First-principles data

a-SiO₂ (4.1 OH/nm²), pyridine adsorbed, 10 Pa gas pressure, 1.45 nm² cell / transition-state theory on ωB97M-V//r2SCAN+rVV10 (remark: not checked against measurements; one patch of a glass that a learned potential made; the slab has a lower form) / log10(equilibrium coverage) of the molecularly adsorbed species at 250 °C, as a fraction of sites and with reactions neglected -2.3